At the rVV10 level, a sheet of YHBrI (P63mc) (2 layers) (remark: doubtful) shows an ionization energy of 5.96 eV.
At the PBEsol level, LaFe2PN (Cmcm) shows a lattice parameter along the a axis of 3.740 Å, a unit-cell parameter b of 10.47 Å and a unit-cell parameter c of 6.682 Å.
At the optB88-vdW level, an As substitutional on Se (site 1 of 4) in TiZr2TaSe8 (C2/m) (1 of 16 replaced) shows a near-Fermi-level density of states (DOS, window half-width ≈ 0.4 eV) of 0.359 states/eV per atom.
According to PBEsol, S substituting for Cl in a sheet of CaZnAsCl (1 in 8) has a substitution energy of 2.10 eV.